Computed values

| compound | space group | system | experiment | method | remark | result |
|---|---|---|---|---|---|---|
| ordered AlP<sub>0.5</sub>Sb<sub>0.5</sub> | P3m1 | - | - | PET-OMat-S (machine-learned potential) | - | volume 25.2 Å³/atom |
| Sr3Cu2Mg2P4 | P-3m1 | - | - | HSE | - | elastic constant C13 29.95 GPa; elastic constant C33 105.6 GPa; elastic constant C44 44.98 GPa; Poisson's ratio (Hill average) 0.202; longitudinal speed of sound in a polycrystal 5.676 km/s; transverse speed of sound in a polycrystal 3.470 km/s |
| CoPb<sub>2</sub> | I4/mcm | on the lattice of CoSn2 | - | r²SCAN | without LO-TO splitting | highest zone-center phonon 226 cm-1 |
| ordered Mg<sub>0.25</sub>Cd<sub>0.5</sub>Hg<sub>0.25</sub>Se | I-42m | +2.4% biaxial strain in the (001) plane, other dimensions held | - | PET-MAD-S 1.6 (machine-learned potential) | - | lowest optical phonon at the zone centre (negative if imaginary) 37.84 cm⁻¹ |
| SiSrZn | I4<sub>1</sub>md | - | - | HSE | doubtful: it includes the strain energy of another functional's geometry | formation energy -0.37 eV/atom |
| CaF2-type CrO<sub>2</sub> | - | - | CrO2 (rutile, P42/mnm): saturation moment per atom 0.67 μB (magnetization) | r2SCAN+SOC | - | magnetic moment 0.67 μB/atom |
| ScW<sub>4</sub>Zr | F-43m | - | - | GGA-PBEsol | - | density of states within about 0.2 eV of the Fermi level 0.659 states/eV per atom; shear modulus (Hill average) 82.91 GPa; Young's modulus (Hill average) 220.1 GPa; elastic constant C11 303.1 GPa; elastic constant C12 166.6 GPa; elastic constant C44 94.41 GPa |
| FeIr7 | Fm-3m | at 20 GPa | - | HISS | not the ground state; without LO-TO splitting | highest zone-center phonon 249 cm-1 |
| InB3As4 | P-4m2 | - | - | GGA-PBEsol | - | density of states within about 0.2 eV of the Fermi level 0.072 states/eV per atom |
| FeNb<sub>5</sub> | P4/mmm | +1.6% biaxial strain in the (001) plane | - | HISS | - | volume 17.4 Å³/atom |
| AsB<sub>5</sub>PSb<sub>3</sub> | Imm2 | at 1 GPa | - | HSE | - | lattice constant a 3.520 Å; lattice constant b 3.522 Å; lattice constant c 25.01 Å; density 5.625 g/cm³; mean distance to the nearest neighbour 2.141 Å; mean distance from the B site to its 4 nearest neighbours 2.162 Å |
| ordered Hf<sub>0.5</sub>Zr<sub>0.5</sub>TiSi | Cm | - | - | r²SCAN | - | formation energy -0.73 eV/atom |